Simulation summary

Calculations on an unsupported 2-cation-layer Hf<sub>0.5</sub>Zr<sub>0.5</sub>O<sub>2</sub> (001) slab cleaved from the tetragonal P42/nmc phase (indices defined for lattice constants 3.6, 3.6, 5.2 Å, hafnium and zirconium occupying alternate planes, double-sided adsorption with 2 H<sub>2</sub>O per side in a 26 Å² cell) with one-shot HSE06 on r²SCAN+rVV10 orbitals and geometries (remark: not checked against measurements; it may have no barrier to the lower form; sensitive to the arrangement of H; only metastable; the k-mesh can miss a band edge) yield an ionisation energy (face with the higher vacuum level) of 6.46 eV, an ionisation energy (face with the lower vacuum level) of 5.96 eV, an electron affinity (face with the higher vacuum level) of 1.01 eV and an electron affinity (face with the lower vacuum level) of 0.51 eV. Calculations on a slab model of the orthorhombic Pbcn ZrO<sub>2</sub> (100) surface (free-standing, 6 cation layers) (indices referred to a 5.0 × 5.6 × 5.2 Å cell, in-plane lattice parameters optimized, as-cut areas used, clean surfaces) with one-shot HSE06 on r²SCAN+rVV10 orbitals and geometries (remark: not checked against measurements; the Pbcn crystal isn't quite a minimum; the film left that phase as it relaxed, and what it became depends on the search; the k-mesh can miss a band edge) yield an ionisation energy (mean of both faces) of 8.29 eV and an electron affinity (mean of both faces) of 3.16 eV.